Simulation summary

wurtzite AlN(0001) thin film sandwiched between HfN(110) electrodes under short-circuit conditions, single-domain slab with 8 cation planes, rock-salt-structured HfN strained to match it, abrupt contacts, planes indexed in the direction of the polarization by r²SCAN+rVV10 (remark: not checked against measurements) => out-of-plane polar displacement of cations relative to anions in cation layer 1 0.59 Å, out-of-plane polar displacement of cations relative to anions in cation layer 2 0.56 Å, out-of-plane polar displacement of cations relative to anions in cation layer 3 0.57 Å, out-of-plane polar displacement of cations relative to anions in cation layer 4 0.57 Å, out-of-plane polar displacement of cations relative to anions in cation layer 5 0.57 Å, out-of-plane polar displacement of cations relative to anions in cation layer 6 0.57 Å
wurtzite-phase Al₀.₆₇Sc₀.₃₃N (0001) layer between two grounded Ti-terminated TiN (111) contacts, 8 cation planes thick, ordered alloy with zigzag chains of the rarer cation, rock-salt TiN strained to fit the film, single domain, with Si in place of all the outermost cations at its top interface, polarized toward the top interface, planes counted from the interface that the polarization points away from by r²SCAN+rVV10 (remark: not checked against measurements; the electrode is strained by up to 5.6%) => out-of-plane polar displacement of cations relative to anions in cation layer 1 0.63 Å, out-of-plane polar displacement of cations relative to anions in cation layer 2 0.53 Å, out-of-plane polar displacement of cations relative to anions in cation layer 3 0.54 Å, out-of-plane polar displacement of cations relative to anions in cation layer 4 0.54 Å, out-of-plane polar displacement of cations relative to anions in cation layer 5 0.53 Å, out-of-plane polar displacement of cations relative to anions in cation layer 6 0.55 Å
a shorted capacitor of wurtzite AlN (0001) between Ti-ended TiN(111) electrodes, 8 cation planes thick, rock-salt TiN strained to fit the film, abrupt single-domain model, with 1 N added for each outermost cation at its top interface, polarized away from the top interface, planes counted from the interface that the polarization points away from by r²SCAN+rVV10 (remark: not checked against measurements; an electrode reconstructed) => out-of-plane polar displacement of cations relative to anions in cation layer 1 0.56 Å, out-of-plane polar displacement of cations relative to anions in cation layer 2 0.56 Å, out-of-plane polar displacement of cations relative to anions in cation layer 3 0.57 Å, out-of-plane polar displacement of cations relative to anions in cation layer 4 0.57 Å, out-of-plane polar displacement of cations relative to anions in cation layer 5 0.57 Å, out-of-plane polar displacement of cations relative to anions in cation layer 6 0.57 Å
a shorted capacitor of tetragonal (P4mm) KNbO3 (001) between Ir-ended IrAl(001) electrodes, 16 cation planes thick, ending in NbO2 below and KO above, CsCl-type IrAl strained to fit the film, abrupt single-domain model, polarized toward the top interface, reached by spontaneous reversal from the opposite polarity, planes counted from the interface that the polarization points away from by r²SCAN+rVV10 (remark: not checked against measurements; the electrode is strained by up to 6.1%) => out-of-plane polar displacement of cations relative to anions in cation layer 1 0.02 Å, out-of-plane polar displacement of cations relative to anions in cation layer 2 0.13 Å, out-of-plane polar displacement of cations relative to anions in cation layer 3 0.14 Å, out-of-plane polar displacement of cations relative to anions in cation layer 4 0.09 Å, out-of-plane polar displacement of cations relative to anions in cation layer 5 0.14 Å, out-of-plane polar displacement of cations relative to anions in cation layer 6 0.09 Å
wurtzite-phase Zn₀.₆₇Mg₀.₃₃O (0001) layer between two grounded C-terminated TaC (111) contacts, thickness 8 cation layers, zigzag-chain ordering of the minority cation, B1-TaC strained to the film's in-plane lattice, single domain, abrupt interfaces, P pointing from the first layer to the last by r²SCAN+rVV10 (remark: not checked against measurements) => out-of-plane polar displacement of cations relative to anions in cation layer 1 0.52 Å, out-of-plane polar displacement of cations relative to anions in cation layer 2 0.65 Å, out-of-plane polar displacement of cations relative to anions in cation layer 3 0.65 Å, out-of-plane polar displacement of cations relative to anions in cation layer 4 0.65 Å, out-of-plane polar displacement of cations relative to anions in cation layer 5 0.65 Å, out-of-plane polar displacement of cations relative to anions in cation layer 6 0.64 Å
short-circuited Ru(0001)/Hf₀.₅Zr₀.₅O₂(111)/Ru(0001) capacitor with a polar Pca2_1 film, 6 cation planes thick, ordered alloy, hcp Ru strained to fit the film, abrupt single-domain model, polarization counted from cubic fluorite, with Mo in place of the metal of the electrode's first plane at its top interface, polarized toward the top interface, planes counted from the interface that the polarization points away from by r²SCAN+rVV10 (remark: not checked against measurements) => out-of-plane polar displacement of cations relative to anions in cation layer 1 0.13 Å, out-of-plane polar displacement of cations relative to anions in cation layer 2 0.15 Å, out-of-plane polar displacement of cations relative to anions in cation layer 3 0.15 Å, out-of-plane polar displacement of cations relative to anions in cation layer 4 0.15 Å, out-of-plane polar displacement of cations relative to anions in cation layer 5 0.14 Å, out-of-plane polar displacement of cations relative to anions in cation layer 6 0.10 Å
short-circuited Pd/PbZr₀.₅Ti₀.₅O₃/Pd heterostructure (tetragonal P4mm film, all layers (001)-oriented), 16 cation planes thick, ending in (Zr,Ti)O2 below and PbO above, ordered alloy, fcc Pd strained to fit the film, single domain, polarized toward the top interface, planes counted from the interface that the polarization points away from by r²SCAN+rVV10 (remark: not checked against measurements) => out-of-plane polar displacement of cations relative to anions in cation layer 1 0.35 Å, out-of-plane polar displacement of cations relative to anions in cation layer 2 0.46 Å, out-of-plane polar displacement of cations relative to anions in cation layer 3 0.37 Å, out-of-plane polar displacement of cations relative to anions in cation layer 4 0.50 Å, out-of-plane polar displacement of cations relative to anions in cation layer 5 0.37 Å, out-of-plane polar displacement of cations relative to anions in cation layer 6 0.50 Å
wurtzite AlN(0001) capacitor with Ru(0001) electrodes under short-circuit boundary conditions, 8 cation planes thick, hcp Ru strained to fit the film, abrupt single-domain model, with 1/3 N added for each outermost cation at its top interface, polarized away from the top interface, planes counted from the interface that the polarization points away from by r²SCAN+rVV10 (remark: not checked against measurements) => out-of-plane polar displacement of cations relative to anions in cation layer 1 0.56 Å, out-of-plane polar displacement of cations relative to anions in cation layer 2 0.60 Å, out-of-plane polar displacement of cations relative to anions in cation layer 3 0.60 Å, out-of-plane polar displacement of cations relative to anions in cation layer 4 0.60 Å, out-of-plane polar displacement of cations relative to anions in cation layer 5 0.60 Å, out-of-plane polar displacement of cations relative to anions in cation layer 6 0.60 Å
wurtzite Al₀.₈₆B₀.₁₄N(0001) sandwiched between short-circuited N-terminated WN(0001) electrodes, N = 8 cation planes, zigzag-chain ordering of the minority cation, WN (NiAs type) strained to the film, sharp interfaces, monodomain, planes counted along P by r²SCAN+rVV10 (remark: not checked against measurements; the electrode is strained by up to 5.5%; an electrode reconstructed) => out-of-plane polar displacement of cations relative to anions in cation layer 1 0.41 Å, out-of-plane polar displacement of cations relative to anions in cation layer 2 0.54 Å, out-of-plane polar displacement of cations relative to anions in cation layer 3 0.56 Å, out-of-plane polar displacement of cations relative to anions in cation layer 4 0.56 Å, out-of-plane polar displacement of cations relative to anions in cation layer 5 0.56 Å, out-of-plane polar displacement of cations relative to anions in cation layer 6 0.56 Å
a shorted capacitor of wurtzite Al0.67Sc0.33N (0001) between Mo(110) electrodes, 8 cation planes thick, ordered alloy with zigzag chains of the rarer cation, at +1% biaxial strain, bcc Mo strained to fit the film, abrupt single-domain model, planes counted from the interface that the polarization points away from by r²SCAN+rVV10 (remark: not checked against measurements) => out-of-plane polar displacement of cations relative to anions in cation layer 1 0.51 Å, out-of-plane polar displacement of cations relative to anions in cation layer 2 0.48 Å, out-of-plane polar displacement of cations relative to anions in cation layer 3 0.48 Å, out-of-plane polar displacement of cations relative to anions in cation layer 4 0.48 Å, out-of-plane polar displacement of cations relative to anions in cation layer 5 0.48 Å, out-of-plane polar displacement of cations relative to anions in cation layer 6 0.48 Å
a shorted capacitor of tetragonal (P4mm) BaTiO3 (001) between Ru(0001) electrodes, 11 cation planes thick, ending in TiO2, hcp Ru strained to fit the film, abrupt single-domain model, planes counted from the interface that the polarization points away from by r²SCAN+rVV10 (remark: not checked against measurements) => out-of-plane polar displacement of cations relative to anions in cation layer 1 0.14 Å, out-of-plane polar displacement of cations relative to anions in cation layer 2 0.05 Å, out-of-plane polar displacement of cations relative to anions in cation layer 3 0.08 Å, out-of-plane polar displacement of cations relative to anions in cation layer 4 0.06 Å, out-of-plane polar displacement of cations relative to anions in cation layer 5 0.07 Å, out-of-plane polar displacement of cations relative to anions in cation layer 6 0.05 Å
short-circuited Ir/o-Hf₀.₅Zr₀.₅O₂/Ir heterostructure (polar Pca2_1 phase, all layers (111)-oriented), 6 cation planes thick, ordered alloy, fcc Ir strained to fit the film, abrupt single-domain model, polarization counted from cubic fluorite, with 1 O added for each outermost cation at its top interface, polarized toward the top interface, planes counted from the interface that the polarization points away from by r²SCAN+rVV10 (remark: not checked against measurements) => out-of-plane polar displacement of cations relative to anions in cation layer 1 0.17 Å, out-of-plane polar displacement of cations relative to anions in cation layer 2 0.22 Å, out-of-plane polar displacement of cations relative to anions in cation layer 3 0.21 Å, out-of-plane polar displacement of cations relative to anions in cation layer 4 0.21 Å, out-of-plane polar displacement of cations relative to anions in cation layer 5 0.21 Å, out-of-plane polar displacement of cations relative to anions in cation layer 6 0.11 Å